Calculated properties

DFT (r2SCAN) predicts that Ge substituting for C in Al4CO4 in Cmc21 (1 in 6) has a substitution energy of 2.95 eV.
DFT-PBEsol gives Cd substituting for Al in C15 ScAl2 in Fd-3m (1 in 16) a substitution energy of 0.61 eV.
hybrid DFT (HSE06) predicts that Hf substituting for Ta in TaNb3W3Mo in R3m (1 in 4) has a substitution energy of 0.78 eV.
DFT-PBEsol gives a Bi dopant on a Sn site (Bi_Sn) in NpIrSn intermetallic in P-62m, hexagonal (1 in 9) a substitution energy of 0.85 eV.
SCAN+rVV10 predicts that Cl substituting for Te (4-fold site) in InGaSTe in Pm (1 in 8) (remark: doubtful: it includes the strain energy of another functional's geometry) has a substitution energy of -0.34 eV.
hybrid DFT (HSE06) gives a Ga dopant on a Mg site (Ga_Mg) (4-fold site) in magnesium niobium oxide (Mg3Nb6O11) in P-3m1, trigonal (1 in 6) a substitution energy of 3.31 eV.
r2SCAN+SOC gives Rh substituting for V in B2 VRu in Pm-3m (1 in 16) a substitution energy of -0.19 eV.
r2SCAN+SOC predicts that an Al dopant on a Ge site (Al_Ge) in VMo4GeSi2 in C2/c, monoclinic (1 in 4) (remark: doubtful: it includes the strain energy of another functional's geometry) has a substitution energy of -0.45 eV.
PET-OMat-S (machine-learned potential) gives an Au dopant on a Pd site (Au_Pd) in Heusler ScPd2In (1 in 16) a substitution energy of 0.40 eV.
hybrid DFT (HSE06) gives Sb substituting for Si in Cu2HgSiS3Te in Cm (1 in 4) (remark: doubtful: a missing or small moment may come from starting with too little spin, or none) a substitution energy of 2.33 eV.
DFT (LDA) predicts that a C dopant on a N site (C_N) in titanium tantalum nitride (Ti3TaN) in Pm-3m, cubic (1 in 8) (remark: doubtful: it includes the strain energy of another functional's geometry) has a substitution energy of 3.42 eV.
DFT-PBEsol predicts that F substituting for O (site 1 of 4) in CdZn3O4 in P21 (1 in 16) has a substitution energy of -0.49 eV.
DFT (r2SCAN) gives a P dopant on a B site (P_B) (site 1 of 4) in iron nickel boride (Fe5NiB6) in Amm2, orthorhombic (1 in 18) (remark: doubtful: it relaxed to a cell whose proportions differ from the given one's by over 8%) a substitution energy of 1.43 eV.
r2SCAN+D3(BJ)-ATM gives a Cd dopant on a Hg site (Cd_Hg) (site 2 of 3) in ordered Hg0.6Zn0.4Se in Cm, monoclinic (1 in 9) a substitution energy of -0.98 eV.
DFT-PBEsol predicts that an As dopant on a Si site (As_Si) in Mn5Si3-type V5Si3 (1 in 12) has a substitution energy of 0.10 eV.
hybrid DFT (HSE06) gives a Pd dopant on a Zn site (Pd_Zn) in chalcopyrite-type ZnSnP2 (1 in 8) (remark: doubtful: it includes the strain energy of another functional's geometry) a substitution energy of 1.27 eV.
hybrid DFT (HSE06) predicts that As substituting for Se in W2SeTe3 in P-3m1 (1 in 8) (remark: doubtful: it includes the strain energy of another functional's geometry) has a substitution energy of 1.43 eV.
hybrid DFT (HSE06) predicts that a Ge dopant on a Cu site (Ge_Cu) in B2 PdCu (1 in 16) has a substitution energy of -2.41 eV.
N12 gives Ca substituting for Cu in Cu2ZnI4 in I-42m (1 in 10) (remark: doubtful) a substitution energy of -0.88 eV.
r2SCAN+rVV10 predicts that an As dopant on a Si site (As_Si) in scandium palladium aluminum silicide (Sc3PdAl3Si2) in P31m, trigonal (1 in 6) has a substitution energy of -0.38 eV.
DFT-PBEsol gives a Ru dopant on a Mn site (Ru_Mn) in Heusler MnCo2Si (1 in 8) a substitution energy of 1.83 eV.
r2SCAN+D3(BJ) predicts that a Cl dopant on a Te site (Cl_Te) (6-fold site) in niobium telluride (Nb3Te4) in P63/m, hexagonal (1 in 16) (remark: doubtful) has a substitution energy of -0.36 eV.
r2SCAN+SOC predicts that Cl substituting for Te in Cu2CdSiS2Te2 in C2 (1 in 8) (remark: doubtful: it includes the strain energy of another functional's geometry) has a substitution energy of 0.40 eV.
DFT (r2SCAN) predicts that Ir substituting for P in Ag3PS4 in Pmn21 (1 in 4) has a substitution energy of 1.76 eV.
DFT (r2SCAN) predicts that a Zn dopant on an Al site (Zn_Al) (site 1 of 2) in scandium aluminum nitride (Sc4Al3N7) in C2/m, monoclinic (1 in 9) has a substitution energy of 3.90 eV.
MACE-MPA-0 (machine-learned potential) predicts that an In dopant on a Si site (In_Si) (site 2 of 2) in MgBeSi2As4 in I-4, tetragonal (1 in 10) has a substitution energy of -0.01 eV.
optB88-vdW gives a Pd dopant on a Ni site (Pd_Ni) (site 2 of 3) in barium nickel oxide (Ba6Ni5O15) in R32, rhombohedral (1 in 5) (remark: doubtful: it includes the strain energy of another functional's geometry) a substitution energy of 1.07 eV.
DFT-PBEsol predicts that a Hf dopant on a Nb site (Hf_Nb) (next to 3 C and 3 N) in Zr3Nb2CN4 in Cm, monoclinic (1 in 6) has a substitution energy of -1.06 eV.
WC predicts that a Cd dopant on an Ag site (Cd_Ag) in MgLaAg2 intermetallic in P63/mmc, hexagonal (1 in 16) (remark: doubtful: it includes the strain energy of another functional's geometry) has a substitution energy of 0.02 eV.
BEEF-vdW predicts that an Y dopant on a Zr site (Y_Zr) in ZrIr2In intermetallic in P4/mmm, tetragonal (1 in 8) (remark: doubtful: it includes the strain energy of another functional's geometry) has a substitution energy of -0.22 eV.
DFT (r2SCAN) gives a W dopant on an As site (W_As) in Cu3AsS2Se2 in Fmm2, orthorhombic (1 in 4) a substitution energy of -0.67 eV.
r2SCAN+rVV10 predicts that a Hf dopant on a vanadium site (Hf_V) in tetragonal scheelite BiVO4 (1 in 4) (remark: doubtful: it includes the strain energy of another functional's geometry) has a substitution energy of -0.92 eV.